Computed values

formula	space group	case	functional	result
intermetallic Au3Sn	P-6m2	at p = 2.5 GPa	LDA	lattice parameter a 2.986 Å; c 9.416 Å; mass density 16.20 g/cc; average nearest-neighbor distance 2.884 Å; shortest Sn–neighbor distance in the first coordination shell 2.986 Å; maximum distance from Sn to its first-shell neighbors 2.987 Å
CsFe4O5F	C2/m	-	PBE+U	lattice parameter a 5.696 Å; lattice parameter b 5.714 Å; c 8.789 Å; β (conventional cell) 90.20 °
ordered ZnS0.25Se0.75	Pmm2	at p = 4 GPa	rev-vdW-DF2	lattice parameter a 3.540 Å; lattice parameter b 3.583 Å; c 11.90 Å; mass density 5.837 g/cc; average nearest-neighbor distance 2.498 Å; shortest Se–neighbor distance in the first coordination shell 2.536 Å
ordered Ga0.5Al0.5N	P3m1	-3.6% equibiaxial strain in (0001)	PBE	lattice parameter a 3.058 Å; c 20.91 Å; mass density 4.893 g/cc; average nearest-neighbor distance 1.890 Å; shortest Ga–neighbor distance in the first coordination shell 1.908 Å; maximum distance from Ga to its first-shell neighbors 1.969 Å